Calculations on iridium germanide (Ir4Ge5) in P21/m with r²SCAN yield a plasma frequency ωp of 3.27 eV, an rms band velocity at the Fermi level of 6.38 ×10⁵ m/s, a resistivity–mean free path product (ρλ) of 30.8 ×10⁻¹⁶ Ω m², a lowest Drude plasma frequency of 1.92 eV, a ħω_p (max) of 4.66 eV and a ρλ along the most favorable axis of 15.6 ×10⁻¹⁶ Ω m².

Calculations on CaZrPd6 intermetallic in P4/mmm with r²SCAN yield a bare Drude plasma energy of 4.02 eV, an unscreened plasma energy (minimum over polarisation directions) of 3.97 eV, a position of the lowest plasmon resonance of 9.27 eV, a solar absorptivity of the opaque material of 47 %, a luminous transmittance T_lum for a 10 nm thin film of 11 % and a hyperbolic spectral bandwidth Δ(ħω) of 0.00 eV.

Calculations on lithium yttrium plutonium sulfide (Li3YPu2S6) in C2/m with r²SCAN yield a magnetic moment per atom of 0.0 μB per atom.

Calculations on Rb5Pu2F12 in C2/m with r2SCAN+U yield a magnitude of the Pu spin magnetic moment with spin-orbit coupling of 3.84 μB and a net spin magnetisation including spin-orbit coupling of 8.71 μB per formula unit.

With r²SCAN, we obtain for Mg3Au2Al intermetallic in Ibam an imaginary dielectric function ε2 (interband only) at 3 eV of 8.8 and an imaginary dielectric function ε2 (interband only) at 5 eV of 2.3.

With r²SCAN, we obtain for BaWO3(SeO3) in P21/c a G-modulus of 29.7 GPa, an E-modulus of 76.3 GPa, a transverse contraction ratio of 0.29, a ρ of 6.14 g/cm³, a K of 57.8 GPa and a universal anisotropy index A^U of 0.47.

Calculations on ZnSnSbAs in R3m with r2SCAN+rVV10 yield a hole eff. mass (ab plane) of 0.18 m_0 and a c-axis hole mass mh,c of 0.82 m_0.

With r2SCAN+rVV10, we obtain for aluminum monotelluride in P-6m2 a bulk modulus of 25 GPa.